Crystal & Symmetry & System & Theory & Remark & Result \\
\hline
elemental silicon (Si) & - & Se$_{\mathrm{Si}}$-Pt$_{\mathrm{Si}}$ complex, in its lowest form at each charge & DFT-HSE06 & the spin is unsure & transition level above valence band (+1/0) 0.71 eV; pressure coefficient of the transition level's height above the valence band (+1/0) -4 meV/GPa; pressure coefficient of the transition level's depth below the conduction band (+1/0) -14 meV/GPa \\
diamond (carbon) & - & Mg$_{\mathrm{C}}$-Ge$_{\mathrm{C}}$ complex, net spin 1 μB at charge +1 and 0 μB at charge 0 & DD-r²SCAN & it has rearranged away from the named sites & transition level above valence band (+1/0) 0.61 eV; transition level below conduction band (+1/0) 4.97 eV \\
indium(III) antimonide (InSb) & - & Sr$_{\mathrm{In}}$ center & DD-RSH-CAM & an unsure finite-size correction; spin-orbit coupling matters here, and is left out; may be too deep; this method missed its lab check & transition level above valence band (0/-1) 0.14 eV; transition level below conduction band (0/-1) 0.30 eV \\
wurtzite AlN & P63mc & As on Al's site, net spin 1 μB at charge -1 and 0 μB at charge -2 & DFT-r2SCAN & one charge is never the lowest (negative U); this method missed its lab check & transition level above valence band (-1/-2) 3.97 eV; transition level below conduction band (-1/-2) 0.93 eV \\
theta-aluminium oxide & - & Si$_{\mathrm{Al}}$ center, on the Al site with 4 O neighbours at a mean 1.77 Å, net spin 1 μB at charge 0 and 0 μB at charge -1 & DFT-HSE06 & one charge is never the lowest (negative U) & transition level above valence band (0/-1) 6.12 eV; transition level below conduction band (0/-1) 0.46 eV \\
indium gallium zinc oxide (InGaZnO$_{4}$) & P2/m & H$_{\mathrm{i}}$-N$_{\mathrm{O}}$ complex, with its cations ordered, on the O site with 2 Ga + 2 Zn neighbours at a mean 2.03 Å, net spin 1 μB at charge +1 and 0 μB at charge 0, in a metastable form at charge 0 & DFT-r2SCAN & one charge is never the lowest (negative U); the pair isn't bound at some charges; this method missed its lab check & transition level above valence band (+1/0) 0.58 eV; transition level below conduction band (+1/0) 1.22 eV \\
Ti on W's site in free-standing monolayer WSSe (Janus 2H) & - & - & rev-vdW-DF2 & depends on the cell's size; such values missed their lab check & transition level above valence band (+1/0) -0.21 eV; transition level below conduction band (+1/0) 1.95 eV; transition level relative to the vacuum level (+1/0) -5.85 eV \\
bixbyite indium sesquioxide & - & V$_{\mathrm{In}}$-Ga$_{\mathrm{In}}$ complex, in its lowest form at each charge & DFT-HSE06 & its two charges lie on unlike sites or axes; not checked against measurements & transition level above valence band (-1/-3) 2.25 eV \\
tetragonal strontium titanium oxide & - & Ru$_{\mathrm{Ti}}$ center, net spin 2 μB at charge +2 and 3 μB at charge +1 & DFT-r2SCAN & depends on the cell's size; the host itself traps this carrier about as well; may include a distortion of the host itself; this method missed its lab check & transition level above valence band (+2/+1) 0.13 eV; transition level below conduction band (+2/+1) 2.17 eV \\
single Sb impurity atom in amorphous BN with sp² bonding & - & mean over cells' lowest sites & DD-PBE0 on r²SCAN geometries & not checked against measurements; the glass is a bond-switching model; the guest binds to a flaw of the glass in some cells & transition level above valence band (+2/+1) 1.19 eV; transition level above valence band (+1/0) 1.65 eV \\
Al2SbAs & P-4m2 & Br on Sb's site, an ordered alloy & r²SCAN+rVV10 with HSE06 band edges & spin-orbit coupling matters here, and is left out & transition level above valence band (+2/0) 0.81 eV; transition level below conduction band (+2/0) 0.52 eV \\
an extra Rh atom in amorphous SiOₓ with x = 1.75 & - & mean over cells' lowest sites & PBEsol on r²SCAN geometries & not checked against measurements; the glass is a bond-switching model & transition level above valence band (+1/0) 1.96 eV; transition level above valence band (0/-1) 2.28 eV \\
MgZn3Se4 & P-43m & interstitial F, an ordered alloy & DFT-HSE06 & a lower state may be missing; the host's gap may be too narrow; this method missed its lab check & transition level above valence band (+1/-1) 0.62 eV; transition level below conduction band (+1/-1) 2.02 eV \\
rhombohedral perovskite lanthanum aluminum oxide & - & N$_{\mathrm{O}}$ center, net spin 0 μB at charge +3 and 1 μB at charge +2, in a metastable form at charge +3 & DFT-HSE06 & one charge is never the lowest (negative U) & transition level above valence band (+3/+2) 0.67 eV; transition level below conduction band (+3/+2) 4.80 eV \\
ordered Ga$_{0.875}$Al$_{0.125}$As & F$\bar{4}$3m & Ru$_{\mathrm{Al}}$ center, an ordered alloy & r²SCAN with HSE06 band edges & spin-orbit coupling matters here, and is left out; less sure for a partly filled d or f shell & transition level above valence band (+1/0) 0.73 eV; transition level below conduction band (+1/0) 0.76 eV; transition level above valence band (0/-1) 1.30 eV; transition level below conduction band (0/-1) 0.18 eV \\
gallium(III) antimonide (GaSb) & - & vanadium substituting for gallium, in its lowest form at each charge & DFT-HSE06 & not checked against measurements & transition level above valence band (0/-1) 0.55 eV; pressure coefficient of the transition level's height above the valence band (0/-1) 13 meV/GPa; pressure coefficient of the transition level's depth below the conduction band (0/-1) 140 meV/GPa \\
stibnite antimony(III) sulfide & - & Zr$_{\mathrm{Sb}}$ center, on the 4c site with 5 S neighbours at a mean 2.70 Å & DFT-HSE06 & a lower state may be missing; less sure for a partly filled d or f shell; this method missed its lab check & transition level above valence band (+1/-1) 1.42 eV; transition level below conduction band (+1/-1) 0.41 eV \\
additional Be atom in F-doped silica glass (SiOF) with 7% F & - & mean over cells' lowest sites & HSE06 on r²SCAN geometries & not checked against measurements; the glass is a bond-switching model & transition level above valence band (+2/0) 3.74 eV \\
BiSbTe3 & P2/m & Ca on Bi's site, an ordered alloy & HSE06 + a hydrogenic model with r²SCAN's band mass & an unsure finite-size correction; spin-orbit coupling matters here, and is left out; this method missed its lab check & transition level above valence band (0/-1) 0.00 eV; transition level below conduction band (0/-1) 0.63 eV \\
Aurivillius-phase SBT & Cmc2$_{1}$ & Cu$_{\mathrm{Bi}}$ center & DFT-HSE06 & less sure for a partly filled d or f shell; a charge may not be stable; the host's gap is unsure; this method missed its lab check & transition level above valence band (-1/-2) 3.26 eV; transition level below conduction band (-1/-2) 0.50 eV \\
zinc(II) oxide (ZnO) & - & Li$_{\mathrm{i}}$-N$_{\mathrm{O}}$ complex, in its lowest form at each charge & DD-r²SCAN & not checked against measurements & transition level above valence band (+1/0) 1.35 eV; pressure coefficient of the transition level's height above the valence band (+1/0) -11 meV/GPa; pressure coefficient of the transition level's depth below the conduction band (+1/0) 26 meV/GPa \\
MgAl2O4 spinel & Fd-3m & Ag on Mg's site & DFT-HSE06 & less sure for a partly filled d or f shell; the host's gap may be too narrow & transition level above valence band (+2/+1) 0.41 eV; transition level below conduction band (+2/+1) 6.77 eV; transition level above valence band (+1/0) 1.26 eV; transition level below conduction band (+1/0) 5.92 eV; transition level above valence band (0/-1) 2.58 eV; transition level below conduction band (0/-1) 4.60 eV \\
ordered Mg$_{0.75}$Cd$_{0.25}$Te & P$\bar{4}$3m & Er$_{\mathrm{Mg}}$ center, an ordered alloy & DD-RSH-CAM & the carriers may be the host's own; spin-orbit coupling matters here, and is left out; this method missed its lab check; 4f levels left out & transition level above valence band (+1/-1) 2.92 eV; transition level below conduction band (+1/-1) 0.43 eV \\
ordered ZnSe$_{0.25}$S$_{0.75}$ & P$\bar{4}$3m & As$_{\mathrm{Zn}}$ center, an ordered alloy & G₀W₀@r²SCAN + r²SCAN relaxation energies & the host's gap may be too narrow; not converged with the cell's size; not checked against measurements & transition level above valence band (+1/0) 2.18 eV; transition level above valence band (0/-1) 2.69 eV \\